Computed values

PBEsol on r2SCAN geometries gives one impact of a neutral 25 eV Ar atom on fluorinated monoclinic HfO2(-111), with 18.3 F per nm² (incident along the normal, aimed at a point 0.1 Å from the middle of the widest gap between the top atoms, on a line that passes 1.73 Å from F 1.0 Å above the top and 1.85 Å from F 0.3 Å above the top, slab at 0 K) (remark: not checked against measurements; one trajectory, not a mean; too near zero to tell its sign) a lasting energy change (of the relaxed slab and whatever left it, at rest, over the untouched slab and the free projectile) of 0.01 eV.

DFT-r2SCAN gives one impact of a neutral 35 eV Ar atom on Si(100)-(2×1):F with one F per dimer Si atom (incident along the normal, aimed at a point 0.1 Å from the highest Si atom, on a line that passes 0.59 Å from F 1.5 Å above the top and 0.10 Å from Si at the top, slab at 0 K) (remark: not checked against measurements; one trajectory, not a mean) a lasting energy change (of the relaxed slab and whatever left it, at rest, over the untouched slab and the free projectile) of 3.33 eV.

RPBE on r2SCAN geometries gives one impact of a neutral 25 eV Ar atom on pristine Si₀.₅Ge₀.₅(100) in the p(2×2) asymmetric-dimer configuration (incident along the normal, on a line that passes 0.80 Å from Ge at the top and 1.81 Å from Ge 1.5 Å below the top, slab at 0 K) (remark: not checked against measurements; a longer run might end differently; one trajectory, not a mean) a lasting energy change (of the relaxed slab and whatever left it, at rest, over the untouched slab and the free projectile) of 1.37 eV.

r2SCAN+rVV10 on r2SCAN geometries predicts that one impact of a neutral 15 eV He atom on bare W(100) surface (incident along the normal, on a line that passes 1.45 Å from W at the top and 1.35 Å from W 1.5 Å below the top, slab at 0 K) (remark: not checked against measurements; one trajectory, not a mean) has a lasting energy change (of the relaxed slab holding the He and whatever left it, at rest, over the untouched slab and the free projectile) of 6.12 eV.